Computed values

| Formula | System | Functional | Remark | Result |
|---|---|---|---|---|
| gaseous ZrCpCl2⁺ | singlet, cation of: dichloro(cyclopentadienyl)zirconium | ωB97X-D3(BJ) | - | zero-point energy 2.392 eV |
| gaseous Ni(OMe)⁻ | triplet, anion of: methoxonickel | ωB97X-D3(BJ) | a ground state's spin is unsure | zero-point energy 1.070 eV; maximum harmonic vibrational wavenumber 2919 1/cm |
| gaseous ZnEt(nBu) | name: butyl(ethyl)zinc | ωB97X-D3(BJ) | - | zero-point energy 5.086 eV |
| gaseous Rh(SiH3)(CO) | name: carbonyl(silyl)rhodium | ωB97X-D3(BJ) | - | zero-point energy 0.901 eV; minimum harmonic frequency ω_min 86 1/cm; maximum harmonic vibrational wavenumber 2233 1/cm |
| gaseous HfI3 | name: hafnium triiodide | ωB97X-D3(BJ) | - | zero-point energy 0.047 eV |
| gaseous SbOCl3 | name: trichlorooxoantimony | ωB97X-D3(BJ) | - | zero-point energy 0.180 eV; minimum harmonic frequency ω_min 120 1/cm; maximum harmonic vibrational wavenumber 900 1/cm |
| gaseous EtCp⁻ | singlet, anion of: ethylcyclopentadienyl radical | ωB97X-D3(BJ) | - | zero-point energy 3.705 eV |
| gaseous MoCp(allyl) | name: (allyl)(cyclopentadienyl)molybdenum | ωB97X-D3(BJ) | a ground state's spin is unsure | zero-point energy 4.215 eV |
| gaseous HfS2⁺ | doublet, cation of: hafnium disulfide | ωB97X-D3(BJ) | - | zero-point energy 0.064 eV |
| gaseous AlMe2(OPh)⁺ | doublet, cation of: dimethyl(phenoxo)aluminium | ωB97X-D3(BJ) | - | zero-point energy 4.534 eV |
| gaseous SbClBr⁺ | singlet, cation of: bromochloroantimony | ωB97X-D3(BJ) | - | zero-point energy 0.056 eV |
| gaseous WO⁻ | quartet, anion of: tungsten monoxide | ωB97X-D3(BJ) | - | zero-point energy 0.059 eV; vibrational constant ω_e 949 1/cm |
| gaseous TeHMe | name: hydrido(methyl)tellurium | ωB97X-D3(BJ) | - | zero-point energy 1.183 eV; minimum harmonic frequency ω_min 162 1/cm; maximum harmonic vibrational wavenumber 3207 1/cm |
| gaseous ZnMe2(OMe2) | name: (dimethyl ether)dimethylzinc | ωB97X-D3(BJ) | - | zero-point energy 4.158 eV |
| gaseous ZnMe(OMe)⁻ | doublet, anion of: methoxo(methyl)zinc | ωB97X-D3(BJ) | the ion is at best metastable | zero-point energy 2.018 eV |
| gaseous ClO3F⁻ | doublet, anion of: fluorotrioxochlorine | ωB97X-D3(BJ) | - | zero-point energy 0.338 eV; minimum harmonic frequency ω_min 117 1/cm; maximum harmonic vibrational wavenumber 1130 1/cm |
| gaseous GaMe(SH) | name: methyl(sulfanyl)gallium | ωB97X-D3(BJ) | - | zero-point energy 1.220 eV; minimum harmonic frequency ω_min 31 1/cm; maximum harmonic vibrational wavenumber 3177 1/cm |
| gaseous Co(tBu-dad)⁻ | quintet, anion of: (1,4-di-tert-butyl-1,4-diazabutadiene)cobalt | ωB97X-D3(BJ) | a ground state's spin is unsure | zero-point energy 7.824 eV |
| gaseous Al(OAc)2 | name: bis(acetato)aluminium | ωB97X-D3(BJ) | - | zero-point energy 2.848 eV |
| gaseous SiF2(NH3)⁻ | doublet, in loosely held pieces, anion of: amminedifluorosilicon | ωB97X-D3(BJ) | the ion is at best metastable | zero-point energy 1.090 eV; minimum harmonic frequency ω_min 42 1/cm; maximum harmonic vibrational wavenumber 3592 1/cm |
| gaseous GeMeI3⁺ | doublet, rearranged, cation of: triiodo(methyl)germane | ωB97X-D3(BJ) | - | zero-point energy 1.074 eV; minimum harmonic frequency ω_min 60 1/cm; maximum harmonic vibrational wavenumber 3194 1/cm |
| gaseous SiMe2Et⁺ | singlet, cation of: ethyldimethylsilicon | ωB97X-D3(BJ) | - | zero-point energy 3.782 eV |
| gaseous Mo(NtBu)Br2 | name: dibromo(tert-butylimido)molybdenum | ωB97X-D3(BJ) | - | zero-point energy 3.510 eV |
| gaseous AsS2⁺ | singlet, rearranged, cation of: arsenic disulfide | ωB97X-D3(BJ) | - | zero-point energy 0.087 eV |